Calculated properties

* LiMn₂SnN (space group P4/mmm, No. 123): r²SCAN current spin polarization P (maximized over direction) 27 %, largest altermagnetic splitting between spin-up and spin-down bands 1.95 eV, mean altermagnetic band splitting 0.546 eV, energy of the lowest non-altermagnetic order relative to the lowest altermagnetic order 89.1 meV per magnetic atom
* Ag₂Cu₂O₃ (space group I4₁/amd, No. 141): r²SCAN current spin polarization P (maximized over direction) 0.0 %, largest altermagnetic splitting between spin-up and spin-down bands 0.00 eV, mean altermagnetic band splitting 0.000 eV, energy of the lowest non-altermagnetic order relative to the lowest altermagnetic order -15.8 meV per magnetic atom
* Cr₂VF₆ (space group P2₁/c, No. 14): r2SCAN+U current spin polarization P (maximized over direction) 0.0 %, largest altermagnetic splitting between spin-up and spin-down bands 0.00 eV, mean altermagnetic band splitting 0.000 eV, energy of the lowest non-altermagnetic order relative to the lowest altermagnetic order -3.6 meV per magnetic atom
* Na2CrCl4 (space group P21/c): r2SCAN+U current spin polarization P (maximized over direction) 0.0 %, largest altermagnetic splitting between spin-up and spin-down bands 0.00 eV, mean altermagnetic band splitting 0.000 eV, energy of the lowest non-altermagnetic order relative to the lowest altermagnetic order -1.8 meV per magnetic atom
* K₂MgCrF₆ (space group P4₂/mmc, No. 131): r2SCAN+U current spin polarization P (maximized over direction) 0.0 %, largest altermagnetic splitting between spin-up and spin-down bands 0.00 eV, mean altermagnetic band splitting 0.000 eV, energy of the lowest non-altermagnetic order relative to the lowest altermagnetic order -6.7 meV per magnetic atom
* NaNiZr2F11 (space group C2/m): r2SCAN+U current spin polarization P (maximized over direction) 0.0 %, largest altermagnetic splitting between spin-up and spin-down bands 0.00 eV, mean altermagnetic band splitting 0.000 eV
* Cs2AgFeCl6 (space group Fm-3m): r²SCAN current spin polarization P (maximized over direction) 0.0 %, largest altermagnetic splitting between spin-up and spin-down bands 0.00 eV, mean altermagnetic band splitting 0.000 eV
* LiFeO₃ (space group R3c, No. 161): r2SCAN+U current spin polarization P (maximized over direction) 0.0 %, largest altermagnetic splitting between spin-up and spin-down bands 0.00 eV, mean altermagnetic band splitting 0.000 eV, energy of the lowest non-altermagnetic order relative to the lowest altermagnetic order -28.0 meV per magnetic atom
* MnSb₂ (space group I2₁2₁2₁, No. 24): r2SCAN+rVV10 current spin polarization P (maximized over direction) 0.0 %, largest altermagnetic splitting between spin-up and spin-down bands 0.00 eV, mean altermagnetic band splitting 0.000 eV, energy of the lowest non-altermagnetic order relative to the lowest altermagnetic order -6.6 meV per magnetic atom
* CdMnTe2 (space group R3m): r2SCAN+rVV10 current spin polarization P (maximized over direction) 0.0 %, largest altermagnetic splitting between spin-up and spin-down bands 0.00 eV, mean altermagnetic band splitting 0.000 eV
* V₃O₄ (space group Cmmm, No. 65): r2SCAN+U current spin polarization P (maximized over direction) 0.0 %, largest altermagnetic splitting between spin-up and spin-down bands 0.00 eV, mean altermagnetic band splitting 0.000 eV
* BeCoO₂ (space group Pna2₁, No. 33): r2SCAN+U current spin polarization P (maximized over direction) 0.0 %, largest altermagnetic splitting between spin-up and spin-down bands 0.00 eV, mean altermagnetic band splitting 0.000 eV, energy of the lowest non-altermagnetic order relative to the lowest altermagnetic order -2.5 meV per magnetic atom
* BaYb₂NiO₅ (space group Immm, No. 71): r2SCAN+U current spin polarization P (maximized over direction) 0.0 %, largest altermagnetic splitting between spin-up and spin-down bands 0.00 eV, mean altermagnetic band splitting 0.000 eV
* TiFeAs (space group Pnma, No. 62): r²SCAN current spin polarization P (maximized over direction) 5 %, largest altermagnetic splitting between spin-up and spin-down bands 0.45 eV, mean altermagnetic band splitting 0.082 eV, energy of the lowest non-altermagnetic order relative to the lowest altermagnetic order 15.6 meV per magnetic atom
* Li2FeF5 (space group C2/c): r2SCAN+U current spin polarization P (maximized over direction) 0.0 %, largest altermagnetic splitting between spin-up and spin-down bands 0.00 eV, mean altermagnetic band splitting 0.000 eV, energy of the lowest non-altermagnetic order relative to the lowest altermagnetic order -0.3 meV per magnetic atom
* Na₃NiF₆ (space group P2₁/c, No. 14): r2SCAN+U current spin polarization P (maximized over direction) 0.0 %, largest altermagnetic splitting between spin-up and spin-down bands 0.00 eV, mean altermagnetic band splitting 0.000 eV, energy of the lowest non-altermagnetic order relative to the lowest altermagnetic order -0.1 meV per magnetic atom